## SiC (#156), B substituting for C (site 5 of 5), 1 out of 20
r²SCAN results
a: 3.085 Å
lattice parameter c: 12.68 Å
mean dopant–neighbour distance over the 4 closest atoms: 1.947 Å
change in average atomic volume: 1.139 %

## D022 NbAl3 (I4/mmm), As substituting for Nb, 1 in 9
r²SCAN results
a: 3.852 Å
lattice parameter c: 8.642 Å
mean dopant–neighbour distance over the 12 closest atoms: 2.937 Å
change in average atomic volume: 1.696 %

## rutile GeO2 (#136), Ta substituting for Ge, 1 out of 16
r²SCAN results
a: 4.438 Å
lattice parameter c: 2.905 Å
mean dopant–neighbour distance over the 6 closest atoms: 1.983 Å
change in average atomic volume: 2.499 %

## CaPd6As4 (#187), Zn substituting for As (9-fold site), 1 out of 12
r²SCAN results
a: 7.417 Å
lattice parameter c: 3.874 Å
mean dopant–neighbour distance over the 9 closest atoms: 2.649 Å
change in average atomic volume: -0.789 %

## BaBiO3 (#2)
GGA-PBEsol results
a: 6.115 Å
unit-cell parameter b: 6.115 Å
lattice parameter c: 6.147 Å

## LaTaO4 (Cmc21), C substituting for O (site 3 of 4), 1 in 16
GGA-PBEsol results
a: 3.929 Å
unit-cell parameter b: 14.65 Å
lattice parameter c: 5.712 Å
mean shortest interatomic distance from the doping site: 2.105 Å
change in average atomic volume: 1.548 %

## Zr3Ta2Ge3 (#193)
r²SCAN results
a: 7.922 Å
lattice parameter c: 5.439 Å

## In2Al5As6Sb (Cm)
r²SCAN results
a: 18.07 Å
unit-cell parameter b: 4.150 Å
lattice parameter c: 10.14 Å

## CoPd3 (#139), Li substituting for Pd (site 2 of 2), 1 out of 24
r²SCAN results
a: 3.831 Å
lattice parameter c: 7.734 Å
mean dopant–neighbour distance over the 12 closest atoms: 2.691 Å
change in average atomic volume: -0.130 %

## CaMnF5 (C2/c), Zn substituting for Mn, 1 in 4
r²SCAN results
remark: not the ground state
a: 8.877 Å
unit-cell parameter b: 6.317 Å
lattice parameter c: 7.717 Å
mean dopant–neighbour distance over the 6 closest atoms: 2.016 Å
change in average atomic volume: -3.689 %

## Cs2ZrO3 (#63)
r²SCAN results
a: 11.35 Å
unit-cell parameter b: 7.728 Å
lattice parameter c: 5.953 Å

## La6ZnBi2 (#189)
r²SCAN results
a: 8.726 Å
lattice parameter c: 4.532 Å